Computed values

Ir2BiSbP2 (space group P21) / WC (remark: doubtful: it includes the strain energy of another functional's geometry) / IrSbP–IrBiP mixing energy (P21/c endmembers as reference) 8.884 meV/atom